{"formula": "low-density amorphous InGaZnO₄ (mass density 5.53 g/cm³) containing an O_i defect", "case": "at a site where it rests at charge 0 as a peroxide ion, with O bonded to Zn at 1.98 Å, In at 2.17 Å, and O bonded to Ga at 1.99 Å, Zn at 2.05 Å, In at 2.57 Å", "xc": "DD-PBE0", "remark": "a learned potential made the glass; not checked against measurements, and a related check on crystals missed; one site in one model", "transition level ε(0/-2) measured down from the CBM [eV]": 1.35, "transition level ε(0/-2) measured from the VBM [eV]": 2.43}